GGA-PBEsol gives Pt7Ru2 [P-31m] an electronic DOS in a window of about ±0.2 eV centered on the Fermi energy of 1.460 states/eV per atom, a VRH shear modulus G of 107.4 GPa, an E_VRH of 287.9 GPa, a C11 of 447.3 GPa, a C12 of 243.1 GPa and a C13 of 209.8 GPa.
HSE06 gives In2PtCo2Pd [P3m1] (remark: doubtful: the cells may differ in a second way, such as a distortion that only some of them made, so their differences needn't come from the stated change) an electronic DOS in a window of about ±0.2 eV centered on the Fermi energy of 0.307 states/eV per atom, a spin polarization near the Fermi level of -5.86 % and a largest on-site spin moment of 2.000 μ_B.
r²SCAN+rVV10 predicts that Pb2RuTaO6 [P4/mmm] has an electronic DOS in a window of about ±0.2 eV centered on the Fermi energy of 0.215 states/eV per atom, a spin polarization near the Fermi level of -93.55 % and a largest on-site spin moment of 0.778 μ_B.
r²SCAN+rVV10 predicts that Ta2SnS2Se4 [P3m1] has an electronic DOS in a window of about ±0.2 eV centered on the Fermi energy of 0.528 states/eV per atom.
AM05 gives Al3Ni2 [I4/mmm] an electronic DOS in a window of about ±0.2 eV centered on the Fermi energy of 0.262 states/eV per atom.
GGA-PBEsol gives Al2RhFe [P4/mmm] (using the FeCoAl2 cell parameters) an electronic DOS in a window of about ±0.2 eV centered on the Fermi energy of 0.641 states/eV per atom, a mean Fermi velocity ⟨vF⟩ of 3.393 10⁵ m/s, a spin polarization near the Fermi level of -38.71 %, a VRH shear modulus G of 151.8 GPa, an E_VRH of 385.4 GPa and a C11 of 438.2 GPa.
r²SCAN gives Fe3Ta2Hf [P4/mmm] (using the NbTa2Fe3 cell parameters) an electronic DOS in a window of about ±0.2 eV centered on the Fermi energy of 0.581 states/eV per atom, a spin polarization near the Fermi level of 60.00 %, a VRH shear modulus G of 90.45 GPa, an E_VRH of 236.8 GPa, a C11 of 353.8 GPa and a C12 of 135.8 GPa.
GGA-PBEsol predicts that Zr3HfSi2Ge2 [Pm] (using the HfTi3Si2Ge2 cell parameters) has an electronic DOS in a window of about ±0.2 eV centered on the Fermi energy of 0.215 states/eV per atom.
OFR2 predicts that Zr2HfSe3Te2S [Cm] has an electronic DOS in a window of about ±0.2 eV centered on the Fermi energy of 0.109 states/eV per atom.
LDA gives zirconium monosulfide [P4/nmm] an electronic DOS in a window of about ±0.2 eV centered on the Fermi energy of 0.646 states/eV per atom and a mean Fermi velocity ⟨vF⟩ of 5.269 10⁵ m/s.
r²SCAN gives Al3Co2 [P-3m1] ((11-20) plane strained biaxially by -2%) an electronic DOS in a window of about ±0.2 eV centered on the Fermi energy of 0.730 states/eV per atom, a strain energy of 11.23 meV atom⁻¹ and an average in-plane stress (σxx + σyy)/2 (tensile > 0) of -6.967 GPa.
HSE06 predicts that NbCo2B4 [Immm] (on the lattice of CrCo2B4) has an electronic DOS in a window of about ±0.2 eV centered on the Fermi energy of 0.166 states/eV per atom.
r²SCAN predicts that CuHfSiAs [P4/nmm] has an electronic DOS in a window of about ±0.2 eV centered on the Fermi energy of 0.158 states/eV per atom.
GGA-PBEsol gives Al5Ag2Ta [I4/mmm] an electronic DOS in a window of about ±0.2 eV centered on the Fermi energy of 0.320 states/eV per atom, a VRH shear modulus G of 55.68 GPa, an E_VRH of 142.6 GPa, a C11 of 182.6 GPa, a C12 of 103.6 GPa and a C13 of 76.00 GPa.
HSEsol gives In3Ni5 [Cmmm] (+1.6% biaxial strain parallel to (010), zero out-of-plane strain) (remark: doubtful: the k-mesh, or the interpolation on it, may be too coarse) an electronic DOS in a window of about ±0.2 eV centered on the Fermi energy of 0.416 states/eV per atom.
r²SCAN predicts that fluorite-type platinum dialuminide (+2% strain along [111], no Poisson relaxation) has an electronic DOS in a window of about ±0.2 eV centered on the Fermi energy of 0.382 states/eV per atom, a mean Fermi velocity ⟨vF⟩ of 10.27 10⁵ m/s, a strain energy of 4.727 meV atom⁻¹ and a uniaxial normal stress (compression negative) of 4.189 GPa.